Calculated properties

## BeMgGe$_{2}$AsP$_{3}$ (P1)
r2SCAN results
mean high-frequency relative permittivity: 9.662
zero-frequency electronic refractive index (directional average): 3.108